cyclo[C(CH$_{2}$CH$_{3}$)(SiI$_{2}$)CHCHCHCH](ads) → cyclo[C(CH$_{2}$CH$_{3}$)(SiI)CHCHCHCH](ads) + I(ads) on the Ni-terminated (100) surface of δ-Ni$_{2}$Si, indexed with b < a < c by optB88-vdW//rev-vdW-DF2 (remark: not checked against measurements) => reaction energy E$_{rxn}$, non-interacting separate adsorbates -0.45 eV
loss of one Cl atom from adsorbed SiCl$_{2}$F to the surface, forming SiClF* and Cl*, on Si-terminated CoSi$_{2}$(111) by rev-vdW-DF2 (remark: this method missed its lab check) => forward barrier E$_{a}$,fwd, referenced to the adsorbed reactant 0.35 eV
4H-silicon carbide, Mn-for-C substitution, 4H structure, Mn relaxed from the quasi-cubic C site to an interstitial-like position next to the vacancy, defect charge +2, 3 unpaired spins, no electron-phonon scattering, defect density 1e20 cm^-3, orientationally averaged by r²SCAN + T-matrix and Boltzmann transport (remark: this method missed its lab check on dopants that give free carriers; the defect's scattering is probably a little low; leaves out scattering by the defect's spin or reorientation) => κ$_{lat}$ at room temperature with boundary scattering (L = 20 nm) 21.3 W/m·K, κ$_{lat}$ at room temperature with boundary scattering (L = 100 nm) 39.1 W/m·K, κ$_{lat}$ at room temperature with boundary scattering (L = 1000 nm) 62.5 W/m·K
In-Ga-Zn oxide (amorphous, 4:1:1 metal atomic ratio), H atom (neighbours Ga at 1.79 Å (which has 4 O), Zn at 2.21 Å (4 O), In at 2.28 Å (5 O); nearest O at 2.48 and 2.54 Å) at an O vacancy holding one H (charge +1; as H on metal; the missing O was bonded to 2 In, 1 Ga and 1 Zn; nearest metals Ga at 2.0 Å, Zn at 2.2 Å, In at 2.4 Å, In at 2.6 Å and In at 2.8 Å) by r²SCAN (remark: such values missed their lab check, which had only other elements; a learned potential made the glass) => C_Q(²H) 0.026 MHz, quadrupolar asymmetry parameter η$_{Q}$ 0.34
hydroxylated m-ZrO$_{2}$($\bar{1}$11) with 4.5 × 10¹⁴ bridging OH/cm², full inhibitor layer of aniline (bound by aniline + OH* → C6H6N* + H2O), 1.33 nm² cell, 2.3 molecules per nm² by optB88-vdW//r²SCAN+rVV10 (remark: r2SCAN+rVV10 missed its lab check on layers' densities and losses) => mean energy of reaction per molecule -0.07 eV, reaction energy of putting back the most weakly held molecule -0.12 eV
one Ti atom on free-standing monolayer h-BN with a 21.8° tilt boundary of pentagons and heptagons, with B-B bonds by r²SCAN+rVV10 (remark: this method missed its lab check) => −ΔE$_{ads}$ at the most stable site, relative to the free atom 1.41 eV, E$_{TS}$ − E$_{free}$ atom for penetration through the sheet 1.01 eV, E$_{f}$ at the lowest-energy site (μ_Ti = bulk Ti) 3.47 eV, E$_{f}$ of the penetration transition state (μ_Ti = bulk Ti) 5.88 eV, ΔE$_{min}$ (ref. adatom on pristine sheet) -0.57 eV, transition-state energy for passing through the sheet, relative to an adatom on the pristine sheet 1.84 eV
zinc-blende AlP (space group F-43m), Cu on Al's site, charge -2, no free-carrier scattering, 1e20 defects/cm³ by HSE06 (partly with r²SCAN force constants) + T-matrix and Boltzmann transport (remark: the same calculation in r2SCAN missed its lab check on dopants that give free carriers; the defect's scattering is probably a little low) => avg. phonon-defect relaxation rate 1/τ$_{def}$ (f = 1 THz) 0.13 ns⁻¹, avg. phonon-defect relaxation rate 1/τ$_{def}$ (f = 1.5 THz) 1.0 ns⁻¹, avg. phonon-defect relaxation rate 1/τ$_{def}$ (f = 2 THz) 7.2 ns⁻¹, avg. phonon-defect relaxation rate 1/τ$_{def}$ (f = 3 THz) 190 ns⁻¹, avg. phonon-defect relaxation rate 1/τ$_{def}$ (f = 4 THz) 82 ns⁻¹, avg. phonon-defect relaxation rate 1/τ$_{def}$ (f = 6 THz) 94 ns⁻¹
gas-phase reaction PtF2 → PtF + F by ωB97M(2)//PBE0-D3(BJ) (remark: not checked against measurements; spin-orbit coupling is treated only roughly) => bond dissociation enthalpy (BDE) at 298 K 423.5 kJ/mol
a-InGaZnO$_{4}$ (cooling rate 3 K/ps), In atom (bonded to 5 O; 3.83 Å from the defect) at an O vacancy (charge +2; the missing O was bonded to 3 In; nearest metals In at 2.3 Å, In at 2.6 Å, In at 2.7 Å, Ga at 2.8 Å and Ga at 3.1 Å) by LAK on r²SCAN geometries (remark: such values missed their lab check, which had only other elements; a learned potential made the glass) => quadrupole coupling constant C_Q of ¹¹⁵In 310 MHz
interstitial H near the SiO$_{2}$/Si(111) interface, 2.0 Å into the amorphous SiO2 from interface 2, bonded to 1 O at charge +1, bonded to 1 H at charge -1, Fermi level at the VBM of Si, against H2 molecules by r²SCAN (remark: one site in one model; the defect moves or rebonds away from this site; not checked against measurements) => E$_{form}$(q = 0) 1.20 eV, E$_{form}$(q = -1) 1.96 eV
aqueous reaction H3PO4 + Si(OH)3(OSiF(OH)2) → SiF(OH)2(OP(O)(OH)2) + Si(OH)4, undissociated molecules at 1 mol/L in pure water, no explicit solvent by PBE0-D3(BJ)/SMD//B3LYP-D4 (remark: checked against only a few measurements) => Gibbs free energy change for the reaction at 25 °C 15.3 kJ/mol
electron-attachment-induced SiH$_{3}$ loss from gas-phase AsH$_{2}$(SiH$_{3}$) giving AsH$_{2}$⁻ by B2GP-PLYP-D3(BJ)//ωB97X-D3(BJ) (remark: not checked against measurements) => thermochemical onset at 0 K 1.60 eV
an extra Ru atom in organosilicate glass (SiCOH) with two methyl groups to three Si, mean over cells' lowest sites by DD-PBE0 on r²SCAN geometries (remark: not checked against measurements; the glass is a bond-switching model) => (+2/+1) CTL above the VBM 3.29 eV, (+1/0) CTL above the VBM 6.14 eV, (0/−1) CTL above the VBM 7.21 eV
clean (0001) surface of ruthenium, gain peak (mostly the bend of CH bonded to two C and Ru) in the infrared difference spectrum (after less before, reacting groups only, field normal to the surface, 20 cm-1 line width) of the step aniline → NHPh* + H* (aniline dissociates at a bond to H), 1.0 nm² cell by r²SCAN+rVV10 (remark: such values missed their lab check in r2SCAN+rVV10; the product may have lower forms) => band position (harmonic approximation) 1120 1/cm
gallium(III) nitride, interstitial molybdenum (Mo$_{i}$), net spin 0 μB at charge +4 and 1 μB at charge +3, in a metastable form at charge +3 by HSE06 (remark: such energies were too low in their lab check) => E$_{em}$ for electron capture at q = +4 (vertical, if radiative) 1.19 eV, optical ionization energy (vertical) for electron detrapping from charge +3 3.09 eV, vertical emission energy for radiative capture of a hole by the defect in charge state +3 0.12 eV, E$_{abs}$ for hole photoemission to the valence band from q = +4 (vertical) 2.02 eV
w-AlN:Lu with Lu at 8.33% of cation sites, (0001) film at -3% biaxial strain, one quasi-random Al44Lu4N48 cell, uniform polarization reversal through the layered hexagonal structure by LDA (remark: not checked against measurements) => switching barrier E$_{b}$ 638.6 meV per formula unit, ΔE between final and initial polarization states, E$_{final}$ − E$_{initial}$, with dopants kept on their original sites 0.2 meV per formula unit, spontaneous polarization P$_{s}$ (half the switched charge along c) 145.3 μC/cm²